Simulation summary

When N substituting for O (next to 1 Sb and 1 Ta) in K2TaSbO6 (P4/mmm) (8.33% N) is calculated with DFT-HSE06 (remark: doubtful: the cell's symmetry or starting geometry may have kept it from a lower structure), the calculated electronic gap between occupied and empty levels is 0.000 eV. We ran DFT (LDA) on AgCu7PbN3 (#8) (far configuration) and found that its calculated electronic gap between occupied and empty levels is 0.000 eV. We ran DFT-PBEsol on a bismuth-for-germanium substitution (site 2 of 3) in Ge3Si11 (#8) (sublattice concentration 1/6) and found that its calculated electronic gap between occupied and empty levels is 0.000 eV. When a neutral arsenic antisite on the aluminum site (site 2 of 5) in Al5PAs4 (#160) (40-atom simulation cell) is calculated with DFT (LDA), the calculated electronic gap between occupied and empty levels is 0.000 eV.